DFT results

| compound | symmetry | functional | remark | energy of formation [eV/atom] |
|---|---|---|---|---|
| CaZrSe2 | P63/mmc | PBEsol | - | -1.6 |
| KLaIn2I6 | R3 | PBEsol | - | -1.2 |
| Ti2PdCoZn2In2 | P-4m2 | HSE06 | - | -0.2 |
| AuAlS2 | I-42d | SevenNet-l3i5 (machine-learned potential) | - | -0.6 |
| Cu2TiF6 | P-31m | HSE06 | - | -2.5 |
| Ti8CN | Fm-3m | r2SCAN | - | -0.6 |
| Ca2Mg2SeS3 | Amm2 | r2SCAN | - | -1.9 |
| AgNi2Ga | P4/mmm | mBEEF | - | -0.1 |
| Ba2IrNiO6 | Fm-3m | HSE06 | - | -1.8 |
| Zr2SSeTe2 | P3m1 | r2SCAN | doubtful: it includes the strain energy of another functional's geometry | -1.4 |
| ScPd2ZnGa2 | P-3m1 | r2SCAN | - | -0.6 |
| HfVGe2 | Imm2 | PET-OMat-S (machine-learned potential) | - | -0.1 |
| BaMgAg2Al2 | P-3m1 | r2SCAN-L | - | -0.2 |
| YPd4Ag | F-43m | optB86b-vdW | - | -0.5 |
| In2SeMoO8 | Cmmm | PBEsol | - | -1.4 |
| LiAgGa2Se4 | I-42m | r2SCAN | - | -0.8 |
| RbScGeBr6 | P312 | r2SCAN+D3(BJ) | - | -1.7 |
| CuLu3Sb2Te2 | P-4m2 | PET-OMAD-S (machine-learned potential) | - | -0.4 |
| BaCaLa2Au | P4/mmm | HSE06 | doubtful: it includes the strain energy of another functional's geometry | -0.2 |
| Sb3Ga2As5 | R3m | r2SCAN | doubtful: it relaxed to a cell whose proportions differ from the given one's by over 8% | 0.0 |
| Zr6PtZn | Pm-3 | HSE06 | - | -0.3 |
| AgCo7 | P4/mmm | vdW-DF-cx | doubtful: it includes the strain energy of another functional's geometry | 0.2 |
| Sn2SSeTe2 | P3m1 | rVV10 | - | -0.2 |
| Mg3S2Se | Cc | HSE06 | - | -1.5 |